dinickel silicide (space group #62), dissolved Bi, rich limits set by the pure elements or spontaneous vacancies, ignoring other compounds by r2SCAN meta-GGA (remark: this method missed its lab check; this route is in doubt) → Ni-rich equilibrium activation enthalpy of diffusion via V_Ni, with its most stable site as the zero of energy 5.44 eV, Si-rich equilibrium activation enthalpy of diffusion via V_Ni, with its most stable site as the zero of energy 2.28 eV